Calculated properties

amorphous ternary oxide containing indium and gallium in a mole ratio of 2 to 1, O atom (bonded to 3 In and 1 Ga; 3.51 Å from the defect) at interstitial H (charge +1; as a hydroxyl; nearest metals In at 2.5 Å, In at 2.5 Å, In at 2.6 Å, In at 2.9 Å and Ga at 3.0 Å) | HSE06 on r2SCAN geometries (remark: such values missed their lab check; a learned potential made the glass) | ¹⁷O quadrupole coupling constant (C_Q) 3.65 MHz
amorphous ternary oxide containing indium and zinc in a mole ratio of 2 to 1, O atom (bonded to 2 In and 2 Zn; 3.48 Å from the defect) at interstitial H (charge +1; as a hydroxyl; nearest metals Zn at 2.5 Å, In at 2.6 Å, In at 2.7 Å, In at 3.1 Å and Zn at 3.1 Å) | HSE06 on r2SCAN geometries (remark: such values missed their lab check; a learned potential made the glass; includes a lasting rearrangement of the glass) | ¹⁷O quadrupole coupling constant (C_Q) 2.65 MHz